First-principles data

Lu2AlGaW2O12 [P-3] was studied in r2SCAN+D3(BJ)-ATM, where its mean electronic relative permittivity equals 4.345, its long-wavelength refractive index (mean over directions) equals 2.084 and its birefringence (extraordinary less ordinary index) equals -0.064.
rhombohedral Cd3Mg2S5 [R3m] (at 0.5 GPa) was studied in r2SCAN+D4, where its mean electronic relative permittivity equals 4.707, its long-wavelength refractive index (mean over directions) equals 2.170 and its birefringence (extraordinary less ordinary index) equals -0.013.
Within r2SCAN+D3(BJ)-ATM, rhombohedral BiRbKCsF6 [R3] is found to have a mean electronic relative permittivity of 2.242, a long-wavelength refractive index (mean over directions) of 1.497 and a birefringence (extraordinary less ordinary index) of -0.015.
LuTaSe4 [P2/c] was studied in r2SCAN+D3(BJ) (remark: doubtful), where its mean electronic relative permittivity equals 11.52 and its long-wavelength refractive index (mean over directions) equals 3.395.